{"formula": "the gas-phase dissociative ionization e⁻ + WOCl4(NHMe2) → WOCl4 + HNMe2⁺ + 2 e⁻", "xc": "r2SCAN-D4//ωB97X-D3(BJ)", "remark": "not checked against measurements", "thermochemical threshold energy at 0 K [eV]": 8.93}
{"formula": "the gas-phase dissociative electron attachment e⁻ + Ni(dmamp) → Ni + dmamp⁻", "case": "dmamp: 1-dimethylamino-2-methyl-2-propoxo", "xc": "ωB97M-V//ωB97X-D3(BJ)", "remark": "not checked against measurements; the double hybrid and the other functionals disagree", "thermochemical threshold energy at 0 K [eV]": 1.81}
{"formula": "gas-phase dissociative electron attachment e⁻ + LaCp3 → LaCp2⁻ + Cp", "xc": "ωB97M-V//ωB97X-D3(BJ)", "remark": "not checked against measurements; a ground state's spin is unsure; spin-contaminated", "thermochemical threshold energy at 0 K [eV]": 4.00}
{"formula": "dissociative electron ionisation of an isolated ScH2(OH) molecule into ScH2⁺, neutral OH and 2 outgoing electrons", "xc": "PBE0-D3(BJ)//ωB97X-D3(BJ)", "remark": "not checked against measurements; a ground state's spin is unsure", "thermochemical threshold energy at 0 K [eV]": 12.17}
{"formula": "electron-impact ion-pair formation from gas-phase GeOBr giving GeO⁺ and Br⁻", "xc": "CCSD(T)//ωB97X-D3(BJ)", "remark": "not checked against measurements", "thermochemical threshold energy at 0 K [eV]": 8.53}
{"formula": "gas-phase dissociative ionization e⁻ + InH(OMe) → In(OMe)⁺ + H + 2 e⁻", "xc": "r2SCAN-D4//ωB97X-D3(BJ)", "remark": "not checked against measurements", "thermochemical threshold energy at 0 K [eV]": 9.25}
{"formula": "gas-phase ion-pair formation e⁻ + Cu(acac)(NCMe) → Cu(acac)⁻ + MeCN⁺ + e⁻", "case": "NCMe: acetonitrile, acac: acetylacetonato", "xc": "B2GP-PLYP-D3(BJ)//ωB97X-D3(BJ)", "remark": "not checked against measurements", "thermochemical threshold energy at 0 K [eV]": 13.05}
{"formula": "the gas-phase dissociative ionization e⁻ + SiCl2(NCO) → SiCl2 + NCO⁺ + 2 e⁻", "xc": "B2GP-PLYP-D3(BJ)//ωB97X-D3(BJ)", "remark": "not checked against measurements", "thermochemical threshold energy at 0 K [eV]": 15.02}
{"formula": "dissociative attachment (e + CuI → Cu⁻ + I, gas phase)", "xc": "ωB97M-V//ωB97X-D3(BJ)", "remark": "not checked against measurements; includes a large, rough spin-orbit shift", "thermochemical threshold energy at 0 K [eV]": 1.69}
{"formula": "gas-phase dissociative ionization e⁻ + Rh(NMe2)3 → Rh(NMe2)2⁺ + NMe2 + 2 e⁻", "xc": "B2GP-PLYP-D3(BJ)//ωB97X-D3(BJ)", "remark": "not checked against measurements; the double hybrid and the other functionals disagree; a ground state's spin is unsure", "thermochemical threshold energy at 0 K [eV]": 9.88}
{"formula": "gas-phase electron-impact dissociative ionization LaOCl + e⁻ → Cl⁺ + LaO + 2e⁻", "xc": "B2GP-PLYP-D3(BJ)//ωB97X-D3(BJ)", "remark": "not checked against measurements", "thermochemical threshold energy at 0 K [eV]": 17.78}
{"formula": "gas-phase electron-impact dissociative ionization e + SiH(OSiH3) → Si(OSiH3)⁺ + H + 2e", "xc": "CCSD(T)//ωB97X-D3(BJ)", "remark": "not checked against measurements", "thermochemical threshold energy at 0 K [eV]": 9.38}
{"formula": "gas-phase electron-impact dissociative ionization ZnCl(NH2) + e⁻ → Cl⁺ + Zn(NH2) + 2e⁻", "xc": "CCSD(T)//ωB97X-D3(BJ)", "remark": "not checked against measurements", "thermochemical threshold energy at 0 K [eV]": 17.59}
{"formula": "gas-phase dissociative ionization e⁻ + ZnH(vinyl) → ZnH + C2H3⁺ + 2 e⁻", "xc": "B2GP-PLYP-D3(BJ)//ωB97X-D3(BJ)", "remark": "not checked against measurements", "thermochemical threshold energy at 0 K [eV]": 12.02}
{"formula": "the gas-phase dissociative electron attachment e⁻ + IrO2F → IrO2 + F⁻", "xc": "CCSD(T)//ωB97X-D3(BJ)", "remark": "not checked against measurements; some of this molecule's thresholds have a large triples correction", "thermochemical threshold energy at 0 K [eV]": 0.73}
{"formula": "dissociative electron attachment to gas-phase SiClI3 yielding I⁻ and SiClI2", "xc": "B2GP-PLYP-D3(BJ)//ωB97X-D3(BJ)", "remark": "not checked against measurements", "thermochemical threshold energy at 0 K [eV]": -0.03}
{"formula": "gas-phase electron-impact dissociative ionization e + PO(OH) → P(OH)⁺ + O + 2e", "xc": "ωB97M-V//ωB97X-D3(BJ)", "remark": "not checked against measurements", "thermochemical threshold energy at 0 K [eV]": 15.49}
{"formula": "the gas-phase dissociative electron attachment e⁻ + TaHF4 → TaHF3⁻ + F", "xc": "CCSD(T)//ωB97X-D3(BJ)", "remark": "not checked against measurements", "thermochemical threshold energy at 0 K [eV]": 4.74}
{"formula": "gas-phase dissociative electron attachment e⁻ + AlH2(SMe) → AlH2 + SMe⁻", "xc": "r2SCAN-D4//ωB97X-D3(BJ)", "remark": "not checked against measurements", "thermochemical threshold energy at 0 K [eV]": 2.03}
{"formula": "dissociative electron attachment to gas-phase SiH2(NSi2H6) yielding H⁻ and SiH(NSi2H6)", "xc": "r2SCAN-D4//ωB97X-D3(BJ)", "remark": "not checked against measurements", "thermochemical threshold energy at 0 K [eV]": 1.87}
{"formula": "dissociative electron attachment to gas-phase WI3 yielding I⁻ and WI2", "xc": "r2SCAN-D4//ωB97X-D3(BJ)", "remark": "not checked against measurements", "thermochemical threshold energy at 0 K [eV]": 0.12}
{"formula": "gas-phase electron-impact dissociative ionization e + CHF2I → CF2I⁺ + H + 2e", "xc": "B2GP-PLYP-D3(BJ)//ωB97X-D3(BJ)", "remark": "this method's mean absolute error is over its lab check's limit", "thermochemical threshold energy at 0 K [eV]": 12.16}
{"formula": "gas-phase dissociative ionization e⁻ + WO(OMe) → W(OMe) + O⁺ + 2 e⁻", "xc": "PBE0-D3(BJ)//ωB97X-D3(BJ)", "remark": "not checked against measurements; a ground state's spin is unsure", "thermochemical threshold energy at 0 K [eV]": 21.59}
{"formula": "gas-phase electron-impact dissociative ionization e + MoOCl3 → MoOCl2⁺ + Cl + 2e", "xc": "CCSD(T)//ωB97X-D3(BJ)", "remark": "not checked against measurements; some of this molecule's thresholds have a large triples correction", "thermochemical threshold energy at 0 K [eV]": 12.48}